Simulation summary

Crystal  Symmetry  System  Theory  Remark  Result
SnIn<sub>2</sub>ZnN<sub>4</sub>  I-4  +6.75% shear strain between [100] and [001]  r2SCAN meta-GGA  -  calculated energy band gap 0.00 eV
Sc<sub>2</sub>Te  I4/mmm  -  HISS  -  calculated energy band gap 0.00 eV
ZnAuHfMg  F-43m  -  PET-OMat-S (machine-learned potential)  -  formation energy -0.40 eV atom⁻¹
SnCuHf  P6<sub>3</sub>mc  -  PET-OMat-S (machine-learned potential)  -  lowest ω<sub>opt</sub>(Γ) (< 0 if imaginary) 93.18 1/cm
AlGaNAs  P-4m2  on the lattice of GaAlNP  vdW-DF3-opt1  -  average DOS within approximately ±0.2 eV of the Fermi level 0.133 states/eV per atom
MoInO4  I41md  -  r2SCAN meta-GGA  -  average DOS within approximately ±0.4 eV of the Fermi level 0.279 states/eV per atom; spin polarization ratio near the Fermi energy 92.94 %; maximum phonon frequency at Γ (simulation cell) 732.0 1/cm; largest atomic spin magnetic moment 0.653 μB
ordered In<sub>0.2</sub>Al<sub>0.8</sub>P  Imm2  -  r2SCAN meta-GGA  -  direction-averaged hole mass m<sub>h</sub> (harmonic mean) 0.467 m_0
InAcLi<sub>2</sub>Se<sub>3</sub>S  Cm  -  SCAN0  -  calculated lowest direct band-gap energy E<sub>dir</sub> 4.344 eV
PbIn<sub>2</sub>SrCl<sub>6</sub>  R3  -  WC  doubtful: it includes the strain energy of another functional's geometry  formation energy -1.39 eV atom⁻¹
InIr<sub>3</sub>  Pm-3m  on the lattice of Pt3In  SG4  -  lowest ω<sub>opt</sub>(Γ) (< 0 if imaginary) 82.62 1/cm
InNi<sub>2</sub>CuSb  P3m1  -  GGA-PBEsol  -  basal-plane resistivity scaling figure of merit (ρ<sub>0λ</sub>) 10.91 10⁻¹⁶ Ω m²; ρ<sub>0λ</sub> along c 22.24 10⁻¹⁶ Ω m²; Poisson's ratio (Hill) 0.323; polycrystalline longitudinal elastic wave velocity v<sub>l</sub> 4.748 km s⁻¹; polycrystalline transverse sound velocity 2.430 km s⁻¹; Θ<sub>D</sub> (elastic) 324.7 K
BTe  R-3m  -  HSE06+D3(BJ)  -  calculated lowest direct band-gap energy E<sub>dir</sub> 3.314 eV
AlGa<sub>3</sub>N<sub>3</sub>Sb  Cm  -  r2SCAN meta-GGA  -  minimum distance from Sb to its nearest neighbors 2.453 Å; longest Sb–X distance (X = first-shell neighbor) 2.486 Å
PtIrGe  F-43m  -  r2SCAN meta-GGA  -  average DOS within approximately ±0.2 eV of the Fermi level 0.307 states/eV per atom; average Fermi velocity 10.10 10⁵ m/s
SnAlSr  P-6m2  -  HSE06 hybrid DFT  -  Θ<sub>D</sub> (elastic) 276.8 K
PtKRbF<sub>6</sub>  P312  -  GGA-PBEsol  -  lowest ω<sub>opt</sub>(Γ) (< 0 if imaginary) -27.81 1/cm; mean high-frequency relative permittivity 2.055; mean long-wavelength refractive index 1.434; birefringence n<sub>∥</sub> − n<sub>⊥</sub> relative to the optic axis -0.030